DFT results

monoclinic Al<sub>2</sub>ZnSe<sub>2</sub>S<sub>2</sub> [Pm] was studied in r2SCAN shifted to the HSE06 gap, where its n(0) equals 2.27, its electronic contribution to the dielectric constant equals 5.14, its n at 589 nm equals 2.36, its optical birefringence (λ → ∞) equals 0.049, its double refraction for 589 nm light equals 0.056 and its Abbe number equals 19.
Within r2SCAN+rVV10 shifted to the HSE06 gap, monoclinic BaSnS<sub>3</sub> (barium tin sulfide) [C2/c] is found to have a n(0) of 2.51, an electronic contribution to the dielectric constant of 6.29, a n at 589 nm of 2.86, an optical birefringence (λ → ∞) of 0.063, a double refraction for 589 nm light of 0.350 and a direct optical absorption onset E<sub>onset</sub> at 1 μm⁻¹ of 2.05 eV.
Within r2SCAN shifted to the HSE06 gap, monoclinic Li<sub>2</sub>Dy<sub>2</sub>HfS<sub>6</sub> (lithium dysprosium hafnium sulfide) [C2/m] is found to have a n(0) of 2.40, an electronic contribution to the dielectric constant of 5.76, a n at 589 nm of 2.55, an optical birefringence (λ → ∞) of 0.171, a double refraction for 589 nm light of 0.217 and an Abbe number of 12.
Within r2SCAN shifted to the HSE06 gap, monoclinic CaUMo<sub>4</sub>O<sub>16</sub> (calcium uranium molybdenum oxide) [P2/c] is found to have a n(0) of 2.09, an electronic contribution to the dielectric constant of 4.38, a n at 589 nm of 2.16, an optical birefringence (λ → ∞) of 0.030, a double refraction for 589 nm light of 0.030 and an Abbe number of 23.
Within r2SCAN shifted to the HSE06 gap with spin–orbit coupling, Bi2ScInO6 [R3] is found to have a n(0) of 2.25, an electronic contribution to the dielectric constant of 5.06, a n at 589 nm of 2.35, an optical birefringence (λ → ∞) of 0.068, a double refraction for 589 nm light of 0.088 and an Abbe number of 16.
Within r2SCAN shifted to the HSE06 gap, monoclinic NdTb<sub>3</sub>S<sub>6</sub> (neodymium terbium sulfide) [P2<sub>1</sub>/m] is found to have a n(0) of 2.50, an electronic contribution to the dielectric constant of 6.26, a n at 589 nm of 2.68, an optical birefringence (λ → ∞) of 0.027, a double refraction for 589 nm light of 0.040 and a direct optical absorption onset E<sub>onset</sub> at 1 μm⁻¹ of 2.44 eV.
C3H6BiI2NS2 [C2/c] was studied in r2SCAN+rVV10 shifted to the HSE06 gap, where its n(0) equals 2.22, its electronic contribution to the dielectric constant equals 4.94, its n at 589 nm equals 2.38, its optical birefringence (λ → ∞) equals 0.025, its double refraction for 589 nm light equals 0.080 and its Abbe number equals 9.5.
Within r2SCAN+rVV10 shifted to the HSE06 gap, C20H14N6PdS4 [P-1] is found to have a n(0) of 2.17, an electronic contribution to the dielectric constant of 4.69, a n at 589 nm of 2.61, an optical birefringence (λ → ∞) of 0.600, a double refraction for 589 nm light of 1.393 and a direct optical absorption onset E<sub>onset</sub> at 1 μm⁻¹ of 1.20 eV.
Within r2SCAN+rVV10 shifted to the HSE06 gap, CaAgZnCl5 [C2/c] is found to have a n(0) of 1.74, an electronic contribution to the dielectric constant of 3.03, a n at 589 nm of 1.77, an optical birefringence (λ → ∞) of 0.048, a double refraction for 589 nm light of 0.051 and an Abbe number of 42.
monoclinic Cs<sub>2</sub>Ag<sub>2</sub>PaTe<sub>4</sub> (cesium silver protactinium telluride) [C2/m] was studied in r2SCAN+rVV10 shifted to the HSE06 gap, where its n(0) equals 2.58, its electronic contribution to the dielectric constant equals 6.66, its n at 589 nm equals 2.94, its optical birefringence (λ → ∞) equals 0.205, its double refraction for 589 nm light equals 0.422 and its direct optical absorption onset E<sub>onset</sub> at 1 μm⁻¹ equals 2.04 eV.
Within r2SCAN shifted to the HSE06 gap, monoclinic NaGaNpO<sub>5</sub> (sodium gallium neptunium oxide) [C2/c] is found to have a n(0) of 1.96, an electronic contribution to the dielectric constant of 3.86, a n at 589 nm of 2.02, an optical birefringence (λ → ∞) of 0.037, a double refraction for 589 nm light of 0.050 and an Abbe number of 23.
Within r2SCAN+rVV10 shifted to the HSE06 gap, orthorhombic CaMgTe<sub>2</sub> (calcium magnesium telluride) [Pmmn] is found to have a n(0) of 2.60, an electronic contribution to the dielectric constant of 6.78, a n at 589 nm of 2.82, an optical birefringence (λ → ∞) of 0.015, a double refraction for 589 nm light of 0.031 and a direct optical absorption onset E<sub>onset</sub> at 1 μm⁻¹ of 3.22 eV.
monoclinic Cs<sub>4</sub>HBr<sub>2</sub>Cl [P2/m] was studied in r2SCAN+rVV10 shifted to the HSE06 gap, where its n(0) equals 1.62, its electronic contribution to the dielectric constant equals 2.62, its n at 589 nm equals 1.65, its optical birefringence (λ → ∞) equals 0.004, its double refraction for 589 nm light equals 0.005 and its Abbe number equals 31.
Within r2SCAN shifted to the HSE06 gap with spin–orbit coupling, rhombohedral LiAgPb<sub>2</sub>F<sub>6</sub> (lithium silver lead fluoride) [R-3] is found to have a n(0) of 1.79, an electronic contribution to the dielectric constant of 3.19, a n at 589 nm of 1.82, an optical birefringence (λ → ∞) of 0.039, a double refraction for 589 nm light of 0.044 and an Abbe number of 35.
orthorhombic CaMg<sub>14</sub>CrO<sub>16</sub> (calcium magnesium chromium oxide) [Pmmm] was studied in r2SCAN+U shifted to the HSE06 gap, where its n(0) equals 1.73, its electronic contribution to the dielectric constant equals 2.99, its n at 589 nm equals 1.76, its optical birefringence (λ → ∞) equals 0.069, its double refraction for 589 nm light equals 0.123 and its direct optical absorption onset E<sub>onset</sub> at 1 μm⁻¹ equals 3.04 eV.
Within r2SCAN shifted to the HSE06 gap with spin–orbit coupling, trigonal RbAu<sub>3</sub>S<sub>2</sub> (rubidium gold sulfide) [P-3m1] is found to have a n(0) of 2.54, an electronic contribution to the dielectric constant of 6.47, a n at 589 nm of 2.85, an optical birefringence (λ → ∞) of 0.287, a double refraction for 589 nm light of 0.490 and a direct optical absorption onset E<sub>onset</sub> at 1 μm⁻¹ of 2.44 eV.
monoclinic Ho(CH<sub>3</sub>ON)<sub>2</sub>(HCO<sub>2</sub>)<sub>3</sub> [C2] was studied in r2SCAN shifted to the HSE06 gap, where its n(0) equals 1.61, its electronic contribution to the dielectric constant equals 2.58, its n at 589 nm equals 1.62, its optical birefringence (λ → ∞) equals 0.042, its double refraction for 589 nm light equals 0.044 and its Abbe number equals 51.
Within r2SCAN shifted to the HSE06 gap with spin–orbit coupling, triclinic TlNpO<sub>6</sub>Te [P1] is found to have a n(0) of 2.05, an electronic contribution to the dielectric constant of 4.20, a n at 589 nm of 2.16, an optical birefringence (λ → ∞) of 0.252, a double refraction for 589 nm light of 0.336 and a direct optical absorption onset E<sub>onset</sub> at 1 μm⁻¹ of 2.46 eV.
LiLa4AgO8 [Cmmm] was studied in r2SCAN shifted to the HSE06 gap, where its n(0) equals 2.15, its electronic contribution to the dielectric constant equals 4.62, its n at 589 nm equals 2.25, its optical birefringence (λ → ∞) equals 0.233, its double refraction for 589 nm light equals 0.315 and its direct optical absorption onset E<sub>onset</sub> at 1 μm⁻¹ equals 2.71 eV.
monoclinic KH<sub>2</sub>F<sub>3</sub> [C2/c] was studied in r2SCAN shifted to the HSE06 gap, where its n(0) equals 1.35, its electronic contribution to the dielectric constant equals 1.82, its n at 589 nm equals 1.35, its optical birefringence (λ → ∞) equals 0.053, its double refraction for 589 nm light equals 0.054 and its Abbe number equals 130. In experiments on KH2F3 (phase not stated), the refractive index is 1.305 (at 589 nm, least principal value).
Within r2SCAN+rVV10 shifted to the HSE06 gap, monoclinic CsRbNaCl<sub>3</sub> (cesium rubidium sodium chloride) [P2<sub>1</sub>/m] is found to have a n(0) of 1.57, an electronic contribution to the dielectric constant of 2.48, a n at 589 nm of 1.59, an optical birefringence (λ → ∞) of 0.007, a double refraction for 589 nm light of 0.008 and an Abbe number of 49.
tetragonal NaCd<sub>2</sub>InTe<sub>4</sub> (sodium cadmium indium telluride) [I-42m] was studied in r2SCAN+rVV10 shifted to the HSE06 gap, where its n(0) equals 2.57, its electronic contribution to the dielectric constant equals 6.60, its n at 589 nm equals 2.96, its optical birefringence (λ → ∞) equals 0.001, its double refraction for 589 nm light equals 0.016 and its direct optical absorption onset E<sub>onset</sub> at 1 μm⁻¹ equals 1.87 eV.
Within r2SCAN shifted to the HSE06 gap, rhombohedral Co<sub>3</sub>IrSb<sub>12</sub> (cobalt iridium antimonide) [R-3] is found to have a n(0) of 4.68, an electronic contribution to the dielectric constant of 21.9, a n at 589 nm of 5.77, an optical birefringence (λ → ∞) of 0.077, a double refraction for 589 nm light of 0.146 and a direct optical absorption onset E<sub>onset</sub> at 1 μm⁻¹ of 0.80 eV.
Na3Tl3SnO8 [R-3m] was studied in r2SCAN shifted to the HSE06 gap, where its n(0) equals 2.03, its electronic contribution to the dielectric constant equals 4.14, its n at 589 nm equals 2.13, its optical birefringence (λ → ∞) equals 0.148, its double refraction for 589 nm light equals 0.168 and its direct optical absorption onset E<sub>onset</sub> at 1 μm⁻¹ equals 2.88 eV.